Simulation summary

formula; case; theory; remark; result
(0001)-oriented beta-Si3N4 with surface concentrations of 6.0 NH2/nm2 and 6.0 NH/nm2; "reaction Si-N-H* + BCl3 → Si-N-BCl2* + HCl (next cycle's ligand exchange; following N-H* + SiCl4 → N-SiCl3* + HCl and then N-SiCl3* + NH3 → N-SiCl2(NH2)* + HCl and then N-SiCl2(NH2)* + NH3 → N-SiCl(NH2)2* + HCl and then N-SiCl(NH2)2* + NH3 → N-Si(NH2)3* + HCl; the grafted Si is bonded to one NH of the surface), A_cell = 1.50 nm²"; transition-state theory on r2SCAN+rVV10; "this method missed its lab check on barriers; the products lie above the transition state"; "log_10 k(100 °C) for barrier crossing by the adsorbed reactant (k in s⁻¹) 0.5; log_10 k(200 °C) for barrier crossing by the adsorbed reactant (k in s⁻¹) 3.2; log_10 k(300 °C) for barrier crossing by the adsorbed reactant (k in s⁻¹) 5.0; log_10 k(400 °C) for barrier crossing by the adsorbed reactant (k in s⁻¹) 6.2"
cubic In2O3; substitutional Al impurity at the In site (Al_In), charge +1, C2 symmetry, local vibrational mode: the highest of 2, mostly of atoms other than the defect's Al, in a phonon gap; HSE06 at r2SCAN's lattice; "its lab check passed, but had no case like this; may lie within the host's longitudinal optical band"; harmonic frequency 267 cm⁻¹